{"formula": "Ge1 O4 Ti1(100) surface", "sg": "I-4m2", "case": "7.4 Å thick", "xc": "HSE06 hybrid DFT", "electron affinity χ [eV]": 3.79}
{"formula": "Cd1 Na1 S3 Sb1(110) surface", "sg": "C2/c", "case": "8.5 Å thick", "xc": "HISS", "electron affinity χ [eV]": 4.02}
{"formula": "ordered Ga0.4Al0.6N(001) surface", "sg": "I4/mmm", "case": "10.3 Å thick", "xc": "BLYP", "electron affinity χ [eV]": 2.11}
{"formula": "In5GaP6", "sg": "C2", "case": "(100) surface, 18.5 Å film", "xc": "HSE06 hybrid DFT", "electron affinity χ [eV]": 3.82}
{"formula": "K1 Li1 O1(110) surface", "sg": "Cmce", "case": "12.8 Å thick", "xc": "HISS", "electron affinity χ [eV]": 0.70}
{"formula": "P1 Se4 Y1", "sg": "P-1", "case": "free-standing 2D crystal, 2-layer", "xc": "HLE17", "electron affinity χ [eV]": 5.71}
{"formula": "Be1 Hg1 Mg1 S3(11-20) surface", "sg": "P3m1", "case": "7.7 Å thick", "xc": "HSE06@PBE", "electron affinity χ [eV]": 3.55}
{"formula": "CaTa2O6", "sg": "C2/m", "case": "(010) surface, 3.8 Å film", "xc": "DFT (PBEsol)", "electron affinity χ [eV]": 3.86}
{"formula": "O3 Sr2 Zn1(001) surface", "sg": "C2/c", "case": "5.9 Å thick", "xc": "DFT (PBEsol)", "electron affinity χ [eV]": 2.51}
{"formula": "scheelite-type CsTcO4", "sg": "I41/a", "case": "(001) surface, 13.9 Å film", "xc": "HSE12s", "electron affinity χ [eV]": 3.40}
{"formula": "lanthanum lutetium oxide(0001) surface", "sg": "R-3", "case": "10.2 Å thick", "xc": "r2SCAN meta-GGA", "electron affinity χ [eV]": 0.56}
{"formula": "Cr1 Cu2 Se4", "case": "free-standing 2D crystal", "xc": "DFT-LDA", "electron affinity χ [eV]": 5.04}